- thermal ALD of Mo on Mo(111) using MoCl4 and B2H6, doses: 10 Pa for 2 s then 100 Pa for 10 s, with 5 s purges: a mean-field microkinetic model on r2SCAN+rVV10//rev-vdW-DF2 (worse than guessing on published processes) (remark: this model missed its lab check; saturation is unsure, as dense layers rebuild the surface; no growth of Mo, with solid MoB2 favoured; that may be false, as this functional puts deposition too far uphill) net Mo GPC at 100 °C 0.00 atoms/nm²
- MoSi2 thermal ALD with an ABC sequence of MoOCl4, SiH4 and H2 on Si-terminated hexagonal MoSi2(10-11), doses: 10 Pa for 2 s then 100 Pa for 10 s then 100 Pa for 10 s, with 5 s purges: a mean-field microkinetic model on RPBE//rev-vdW-DF2 (worse than guessing on published processes) (remark: this model missed its lab check; some by-products' volatility is assumed; saturation is unsure, as dense layers rebuild the surface; no growth of MoSi2, with solid MoCl2 favoured; that may be false, as this functional puts deposition too far uphill) net Mo GPC at 100 °C -0.042 atoms/nm², net Si GPC at 100 °C -0.084 atoms/nm²
- Mo5Si3 film grown by thermal ALD from sequential Mo(C6H6)2 and SiH3Cl exposures, in that order, on Si-terminated Mo5Si3(110), doses: 10 Pa for 2 s then 100 Pa for 10 s, with 5 s purges: a mean-field microkinetic model on rev-vdW-DF2 (worse than guessing on published processes) (remark: this model missed its lab check; the model has no sink for the precursor's carbon, so any that stays limits growth; no growth of Mo5Si3, with solid SiC favoured; that may be false, as this functional puts deposition too far uphill) net Mo GPC at 300 °C 0.00 atoms/nm², net Si GPC at 300 °C 0.00 atoms/nm², net Mo GPC at 400 °C 0.0071 atoms/nm², net Si GPC at 400 °C 0.014 atoms/nm²